We ran r²SCAN+rVV10 on the (010) surface of C10H18N2O7 (space group Pc) (ending in H (out of CHO) over O (out of CO), HO (out of H2O), H (out of H2O), CH, C (out of CO), CO (out of CHO) and C) and found that its surface energy γ is 0.3 J m-2.

When the calcium carbonate (-111) surface (space group P-1) (terminated by 2 O over O, from the bulk band edges) is calculated with DFT (r2SCAN), the electron affinity χ is 0.7 eV.

When La as a dilute alloying solute in AuMg2Ca (space group Cmcm) is calculated with DFT (r2SCAN) (remark: it replaces Ca; with a chemical potential of -0.42 eV for the replaced atom), the E_sol relative to the pure solute element is -0.53 eV.

When W as a dilute alloying solute in L10 iron palladium (space group P4/mmm) is calculated with DFT (r2SCAN) (remark: it replaces Fe; with a chemical potential of -0.02 eV for the replaced atom), the E_sol relative to the pure solute element is 0.85 eV.

When the V_O defect in bismuth scandate (space group R3c) is calculated with DD-RSH-CAM (remark: further charges may be stable), the (2+/0) thermodynamic transition level above the valence band edge is 3.10 eV, the (2+/0) thermodynamic transition level below the conduction band edge is 1.78 eV, the (0/2-) thermodynamic transition level above the valence band edge is 3.79 eV and the (0/2-) thermodynamic transition level below the conduction band edge is 1.08 eV.

We ran r²SCAN with HSE06 band edges on the Ga_In defect in GaInO3 (space group R-3) and found that its luminescence band width at room temperature for capture of an electron by the defect with charge +1 is 0.68 eV.

We ran hybrid DFT (HSE06) on the (010) surface of C2H5AgN2O5 (space group P21/c) (ending in Ag over O, from the bulk band edges) and found that its electron affinity χ is 2.0 eV.

When the Se_As defect in Zn2Sr2As3 (space group C2/m) (on the 4i (0.35, 0, 0.71) site) is calculated with DD-RSH-CAM, the (+/0) thermodynamic transition level above the valence band edge is 0.67 eV and the (+/0) thermodynamic transition level below the conduction band edge is 0.01 eV.

When the In2IrLa (010) surface (space group Cmcm) (terminated by La over 2 In) is calculated with DFT (r2SCAN), the WF is 3.1 eV.

When the N_i defect in ordered Ga0.25Al0.75N (space group Pm) is calculated with r²SCAN with HSE06 band edges, the zero-phonon energy for electron capture at a centre of charge 0 is 2.13 eV, the Franck–Condon shift for electron capture at charge 0 is 0.88 eV, the average phonon energy ⟨ħω⟩ for electron trapping at a defect of charge 0 is 94 meV, the lower-bound Huang-Rhys factor for capture of an electron by the defect with charge 0 is 9.4, the classical energy barrier to non-radiative electron capture by the defect in charge state 0 is 0.44 eV and the emission maximum assuming radiative electron capture by a center of charge 0 is 1.24 eV.

We ran r²SCAN with HSE06 band edges on the V_O defect in Bi3TeO9B (space group P63) (6c position, (x, y, z) = (0.21, 0.75, 0.34)) (remark: further charges may be stable) and found that its zero-phonon energy for electron capture at a centre of charge +2 is 2.14 eV, its Franck–Condon shift for electron capture at charge +2 is 1.67 eV, its average phonon energy ⟨ħω⟩ for electron trapping at a defect of charge +2 is 40 meV, its lower-bound Huang-Rhys factor for capture of an electron by the defect with charge +2 is 41.6 and its classical energy barrier to non-radiative electron capture by the defect in charge state +2 is 0.03 eV.

We ran DFT (r2SCAN) on the Al8Fe5 (211) surface (space group I-43m) (terminated by half a plane of Al over 2 Al and 2 Al and, on the other side, terminated by half a plane of Al over FeAl) and found that its mean surface energy γ is 1.72 J m-2 and its mean tensile surface stress τ (in-plane average) is 2.1 N/m.

We ran r²SCAN with HSE06 band edges on Yb on Ag's site in AgZn2AlS4 (space group I-42m) (in the growth that favours it most) and found that its defect formation energy of the +2 charge state for E_F at the valence band edge is -0.90 eV, its defect formation energy of the +1 charge state for E_F at the valence band edge is -0.24 eV, its defect formation energy of the 0 charge state for E_F at the valence band edge is 2.80 eV and its defect formation energy of the -1 charge state for E_F at the valence band edge is 6.17 eV.

We ran DFT (r2SCAN) on monoclinic Nb6C5 (space group C2/m) and found that its NN Nb–C separation is 2.11 Å.

We ran r²SCAN with HSE06 band edges on the O_P defect in ordered In0.5Al0.5P (space group I-42d) and found that its luminescence band width at room temperature for capture of an electron by the defect with charge 0 is 0.44 eV.

We ran r²SCAN+rVV10 with HSE06 band edges on the V_Te defect in sulvanite-type NbCu3Te4 (optimal growth conditions for forming the defect) and found that its defect formation energy of the +2 charge state for E_F at the valence band edge is 2.92 eV, its defect formation energy of the +1 charge state for E_F at the valence band edge is 2.62 eV, its defect formation energy of the 0 charge state for E_F at the valence band edge is 3.34 eV, its defect formation energy of the -1 charge state for E_F at the valence band edge is 4.69 eV and its defect formation energy of the -2 charge state for E_F at the valence band edge is 6.71 eV.